ZnAu2Hf, (110)-oriented slab, approximately 9 Å thick, with Mn on the outermost Hf sites / HSE06 / vacuum work function: 4.4 eV
GaCu2Ca2 in C2/c / HSE12s / average DOS within approximately ±0.2 eV of the Fermi level: 0.474 states/eV per atom
Y2RhPd in P4/mmm / PBEsol / average DOS within approximately ±0.4 eV of the Fermi level: 0.568 states/eV per atom
HfCoSi2 in Cmcm / AM05 (remark: doubtful: it includes the strain energy of another functional's geometry) / enthalpy of formation: -0.7 eV per atom
Al2B4SbPAs4 in Cm / HSE12s / volume per atom: 17 Å³ per atom
Cu4Ti3Ge2 in P-62m, (10-10) surface, 15.9 Å thick film / r²SCAN+rVV10 / vacuum work function: 3.8 eV
GaScMg in P6_3/mmc / MACE-MPA-0 (machine-learned potential) (remark: without LO-TO splitting) / highest optical phonon frequency at Γ: 306 cm⁻¹
Sn2Pt2NbSc in Pmn2_1, neutral scandium interstitial, relative to the pure elements, supercell of 24 atoms / LDA (remark: doubtful: it includes the strain energy of another functional's geometry) / ΔEf: -0.5 eV